Computed values

At the HSE level, Ca3ScNSb2 (space group Immm) shows a maximum first-shell bond length around calcium of 2.577 Å.
At the HSE level, Ca₂Si₃O₈ (space group C2/m) (-0.5% biaxial strain in the (001) plane) shows a maximum first-shell bond length around calcium of 2.447 Å and an ε_⊥ (normal to the (001) plane) of 0.396 %.